Computed values

Ru(0001), with a quarter layer of O in hcp hollows (2×2), O atom (bonded to S, and to Ru of the surface) of intact adsorbed SO2, coverage 0.99 per nm² by PBEsol ΔSCF on r²SCAN+rVV10 geometries (remark: not checked against measurements) → O 1s binding energy shift relative to O bonded to S in gas-phase SO2 (work function of the adsorbate-free surface added) -4.13 eV
amorphous oxide with a metal composition of In:Ga:Zn = 1:4:1, O atom (neighbours Ga at 1.92 Å (which has 6 O), Ga at 2.04 Å (5 O), In at 2.12 Å (6 O), In at 2.28 Å (6 O)), defect-free, quenched sample 8 by r²SCAN ΔSCF (remark: not checked against measurements; a learned potential made the glass) → ΔBE(O 1s) relative to the O mean in the defect-free film -0.29 eV
amorphous oxide with a metal composition of In:Ga:Zn = 2:1:3, O atom (neighbours Ga at 1.82 Å (which has 4 O), Zn at 1.97 Å (4 O), In at 2.19 Å (5 O)), defect-free, quenched sample 4 by HSE06 ΔSCF on r²SCAN geometries (remark: not checked against measurements; a learned potential made the glass) → ΔBE(O 1s) relative to the O mean in the defect-free film 0.06 eV
amorphous InGaZnO4 with an amorphous SiO2 overlayer (model #2), O atom (bonded to 1 N at 1.45 Å, 1 Ga at 1.97 Å and 1 In at 2.13 Å; bonded to the added N; 1.6 Å into the amorphous InGaZnO4 from the interface) at an O vacancy with added N (charge +1; 2.2 Å into the amorphous InGaZnO4 from the interface) in a stack by HSE06 ΔSCF (remark: atoms' shifts narrowly missed their lab check; one small model of the interface; includes a wider rearrangement of the stack; atoms move off their sites) → O 1s BE shift vs. the same atom without the defect 0.90 eV
indium gallium oxide (amorphous, 3 In per 1 Ga), O atom (neighbours Ga at 1.89 Å (which has 4 O), Ga at 1.93 Å (4 O), In at 2.30 Å (6 O), In at 2.32 Å (5 O)), defect-free, quenched sample 6 by HSE06 ΔSCF on r²SCAN geometries (remark: not checked against measurements; a learned potential made the glass) → ΔBE(O 1s) relative to the O mean in the defect-free film 1.01 eV
amorphous In-Ga oxide (In:Ga = 1:1), O atom (neighbours Ga at 1.91 Å (which has 4 O), Ga at 1.97 Å (5 O), In at 2.11 Å (5 O)), defect-free, quenched sample 7 by HSE06 ΔSCF on r²SCAN geometries (remark: not checked against measurements; a learned potential made the glass) → ΔBE(O 1s) relative to the O mean in the defect-free film -0.38 eV
indium zinc oxide (amorphous, 1 In per 3 Zn), O atom (neighbours Zn at 1.92 Å (which has 4 O), Zn at 1.94 Å (4 O), In at 2.08 Å (5 O), Zn at 2.08 Å (4 O); 2.96 Å from the defect) at an O vacancy holding one H (charge +1; as H on metal; the missing O was bonded to 1 In and 3 Zn; nearest metals Zn at 1.8 Å, In at 2.1 Å, Zn at 2.5 Å, Zn at 2.6 Å and Zn at 2.9 Å) by LAK ΔSCF on r²SCAN geometries (remark: not checked against measurements; a learned potential made the glass; without the cell's charged background, about 0.2 eV higher per unit of positive charge) → ΔBE(O 1s) relative to the O mean in the defect-free film 0.50 eV
non-crystalline HfO2 layer over a non-crystalline In3GaZn2O8 underlayer, O atom (bonded to 1 W at 1.78 Å and 1 Ga at 1.90 Å with an angle of 133°; bonded to the added W; 2.4 Å into the amorphous In3GaZn2O8 from the interface) at W on In's site with added H (charge +4; 4.5 Å into the amorphous In3GaZn2O8 from the interface) in a stack by HSE06 ΔSCF (remark: atoms' shifts narrowly missed their lab check; one small model of the interface; includes a wider rearrangement of the stack) → ΔEB(O 1s) referenced to the average line position inside the a-In3GaZn2O8 layer without the defect 1.71 eV
In2O3 with an amorphous structure, O atom (neighbours In at 2.04 Å (which has 4 O), In at 2.07 Å (5 O), In at 2.13 Å (5 O); 2.83 Å from the defect) at an O vacancy (charge +2; the missing O was bonded to 3 In; nearest metals In at 2.3 Å, In at 2.4 Å, In at 3.3 Å, In at 3.4 Å and In at 4.0 Å) by LAK ΔSCF on r²SCAN geometries (remark: not checked against measurements; a learned potential made the glass; includes a lasting rearrangement of the glass; without the cell's charged background, about 0.2 eV higher per unit of positive charge) → ΔBE(O 1s) relative to the O mean in the defect-free film 0.58 eV
cubic Y2O3 (Ia-3), Cu on Y's site, charge -2, on the Y site with 6 O at 2.25 to 2.33 Å, atom: O with 1 Cu at 1.90 Å and 3 Y at 2.24 to 2.33 Å, 1.9 Å from the defect by PBEsol ΔSCF on r²SCAN geometries (remark: such values missed their lab check) → ΔBE(O 1s) vs. defect-free bulk -0.32 eV
a-InGaZnO4 with OH coverage of 6.9 nm⁻², O atom (in C7H12NOZr; bonded to H and Zr) of the adsorbed product of the step O-Zr(C5H5)(NMe2)2* + H2O → O-Zr(C5H5)(NMe2)(OH)* + HNMe2 (earlier: ZrCp(NMe2)3 binds at O-H and loses NMe2 as HNMe2), coverage 0.86 per nm² by HSE06 ΔSCF on r²SCAN+rVV10 geometries (remark: not checked against measurements; one small patch, and a learned potential made the glass; the surface is metastable, as it has a lower form; the product may have lower forms) → O 1s CLS relative to O coordinated to 2 H in an isolated H2O molecule -4.21 eV
monoclinic-phase (001) HfO2 on top of a-SiO2, O atom (bonded to 3 Si at 1.77 to 1.88 Å; 2.2 Å from the defect's centre; 2.6 Å into the amorphous SiO2 from the interface) at an O vacancy (charge +2; 4.6 Å into the amorphous SiO2 from the interface) in a stack by r²SCAN ΔSCF on HSE06 geometries (remark: atoms' shifts narrowly missed their lab check; one small model of the interface; includes this model's interface dipole) → O 1s core-electron binding energy (CEBE) minus its mean inside the monoclinic HfO2 without the defect 4.52 eV
amorphous Ga2O3, O atom (of those within 4 Å) whose 1s level changes most at an O vacancy (charge +2) by r²SCAN ΔSCF (remark: not checked against measurements; a learned potential made the glass; without the cell's charged background, about 0.2 eV higher per unit of positive charge; some sites aren't minima in HSE06; some sites include a lasting rearrangement of the glass) → O 1s BE shift vs. the defect-free film's O mean (average of 39 sites) 0.34 eV, minimum ΔEB(O 1s) over 39 sites, referenced to the mean for O in the defect-free film -1.15 eV, maximum ΔEB(O 1s) over 39 sites, referenced to the mean for O in the defect-free film 1.13 eV, O 1s core-level shift (CLS) averaged over the 34 sites with 3 Ga as bonded neighbours and referenced to the mean O binding energy in the defect-free film 0.41 eV, O 1s core-level shift (CLS) averaged over the 3 sites with 4 Ga as bonded neighbours and referenced to the mean O binding energy in the defect-free film 0.34 eV
gallium zinc oxide (amorphous, 5 Ga per 1 Zn), O atom (of a hydroxyl; neighbours Ga at 1.96 Å (which has 4 O), Ga at 2.04 Å (5 O); H at 0.966 Å; 0.97 Å from the defect) at interstitial H (charge -1; as a hydroxyl; nearest metals Ga at 2.5 Å, Zn at 2.5 Å, Ga at 2.6 Å, Ga at 2.7 Å and Ga at 2.9 Å) by LAK ΔSCF on r²SCAN geometries (remark: a learned potential made the glass; metals trap two of the electrons; without the cell's charged background, about 0.2 eV higher per unit of positive charge) → ΔBE(O 1s) relative to the O mean in the defect-free film 0.12 eV
hydroxyl-covered hexagonal La2O3(0001) bearing 10.0 OH groups per square nanometer, surface O atom (bonded to H and 2 La, and to Al of the adsorbate; donating an H bond to O; 0.1 Å above the adsorbate-free surface's top heavy atom) beside the adsorbed product of the step O-AlMe(OiPr)* + H2O → O-Al(OH)(OiPr)* + CH4 (earlier: AlMe2(OiPr) monomer binds at O-H and loses Me as CH4), coverage 0.83 per nm² by PBEsol ΔSCF on r²SCAN+rVV10 geometries (remark: its lab check passed, but had no case like this; one of several forms of this termination; the surface is metastable, as it has a lower form; the substrate's O line converged slowly; the product may have lower forms; a little less sure, as it converged slowly) → O 1s CLS relative to the substrate component 2.94 eV
HfO2/SiO2 on Si(110), O atom (bonded to 1 Si at 1.63 Å and 2 Hf at 2.10 to 2.40 Å; 2.3 Å from the defect's centre; 0.3 Å into the amorphous HfO2 from the SiO2/HfO2 interface nearest the channel's upper face) at an O vacancy (charge 0; 0.9 Å into the amorphous HfO2 from the SiO2/HfO2 interface nearest the channel's upper face) in a stack by r²SCAN ΔSCF on HSE06 geometries (remark: atoms' shifts narrowly missed their lab check; one small model of the interface) → O 1s BE shift vs. the same atom without the defect 0.35 eV
monoclinic zirconia (P2_1/c, #14), pair made of yttrium on the zirconium site and interstitial fluorine, charge -2, atom: O with 2 Zr at 2.01 to 2.11 Å, 1 Y at 2.27 Å, 1 F at 2.35 Å and 1 O at 2.44 Å, 2.3 Å from the defect by r²SCAN ΔSCF (remark: such values missed their lab check) → ΔEB(O 1s) relative to the same site in the perfect lattice -0.93 eV, O 1s core-level binding energy shift relative to the average over O sites in the perfect crystal -1.15 eV, initial-state contribution to the O 1s core-level shift relative to the same site in the perfect crystal -0.93 eV, screening contribution to the O 1s binding-energy shift with respect to the corresponding site in the pristine crystal 0.00 eV
SiO2 on the polar faces of 4H-SiC, O atom (bonded to 2 Si at 1.60 to 1.70 Å with an angle of 155°; 3.1 Å from the defect's centre; 1.0 Å into the amorphous SiO2 from the interface at the Si face (0001) of 4H-SiC) at an O vacancy with added F (charge -1; 0.8 Å into the amorphous SiO2 from the interface at the Si face (0001) of 4H-SiC) in a stack by r²SCAN ΔSCF on HSE06 geometries (remark: atoms' shifts narrowly missed their lab check; one small model of the interface; the passivant doesn't stay bonded at the defect) → ΔEB(O 1s) referenced to the average line position inside the a-SiO2 layer without the defect -1.72 eV
amorphous ZrO2 layer contacted on both sides by Pt(111), O atom (bonded to 3 Zr at 2.02 to 2.52 Å; 4.4 Å into the amorphous ZrO2 from the electrode's outer plane) in a stack by r²SCAN ΔSCF (remark: atoms' shifts narrowly missed their lab check; one small model of the interface; the shift's zero is unsure by a few tenths of an eV) → O 1s CLS vs. mean BE in a-ZrO2 at 3–5.5 Å from the metal -0.33 eV
monoclinic HfO2 (P21/c), Ba on Hf's site next to interstitial F, charge -3, on the O site with 3 Hf at 2.04 to 2.14 Å, atom: O with 3 Hf at 1.97 to 2.81 Å, 2 O at 2.36 to 2.54 Å, 1 F at 2.47 Å and 1 Ba at 2.51 Å, part of the defect by PBEsol ΔSCF on r²SCAN geometries (remark: such values missed their lab check) → O 1s core-level binding energy shift relative to the average over O sites in the perfect crystal -1.71 eV
indium zinc oxide (amorphous, 1 In per 1 Zn), O atom (neighbours Zn at 1.92 Å (which has 3 O), In at 2.21 Å (6 O), In at 2.22 Å (5 O), In at 2.48 Å (4 O); 2.47 Å from the defect) at an O vacancy holding one H (charge +1; as H on metal; the missing O was bonded to 1 In and 2 Zn; nearest metals Zn at 1.8 Å, In at 2.1 Å, Zn at 2.4 Å, Zn at 3.4 Å and Zn at 3.5 Å) by r²SCAN ΔSCF (remark: not checked against measurements; a learned potential made the glass; the structure isn't a minimum in HSE06; without the cell's charged background, about 0.2 eV higher per unit of positive charge) → ΔBE(O 1s) relative to the O mean in the defect-free film 0.13 eV
amorphous oxide with a metal composition of In:Ga:Zn = 2:1:2, O atom (of a hydroxyl; neighbours Zn at 2.00 Å (which has 4 O), Zn at 2.05 Å (4 O), Zn at 2.06 Å (4 O); H at 0.980 Å; 0.98 Å from the defect) at interstitial H (charge -1; as a hydroxyl; nearest metals Zn at 2.3 Å, Zn at 2.4 Å, In at 2.4 Å, Zn at 2.5 Å and Ga at 3.3 Å) by LAK ΔSCF on r²SCAN geometries (remark: a learned potential made the glass; it may ionize in a larger cell; metals trap two of the electrons, and in HSE06 such forms are almost never as stable as charge +1; without the cell's charged background, about 0.2 eV higher per unit of positive charge) → ΔBE(O 1s) relative to the O mean in the defect-free film 1.63 eV
bare Al(111) slab, O atom (bonded to H and C, and to Al of the surface) of intact adsorbed HCOOH, coverage 0.91 per nm² by r²SCAN ΔSCF on r²SCAN+rVV10 geometries (remark: not checked against measurements) → O 1s CLS with the bare substrate's work function added, vs. gaseous HCOOH (O site bonded to H and C) -3.38 eV, initial-state part of the O 1s shift (relative to O bonded to H and C in gaseous HCOOH, after adding the adsorbate-free surface's work function) 0.13 eV, final-state (screening) part of the O 1s shift (relative to O bonded to H and C in gaseous HCOOH, after adding the adsorbate-free surface's work function) -3.51 eV
amorphous oxide with a metal composition of In:Ga:Zn = 1:2:1, O atom (neighbours Ga at 1.80 Å (which has 4 O), Zn at 1.96 Å (4 O), In at 2.13 Å (5 O); 3.04 Å from the defect) at interstitial H (charge -1; as H on metal; nearest metals In at 1.7 Å, Ga at 2.5 Å, Ga at 3.1 Å, Ga at 3.1 Å and In at 3.2 Å) by LAK ΔSCF on r²SCAN geometries (remark: not checked against measurements; a learned potential made the glass; usually not the lowest form at this charge; without the cell's charged background, about 0.2 eV higher per unit of positive charge) → ΔBE(O 1s) relative to the O mean in the defect-free film -0.33 eV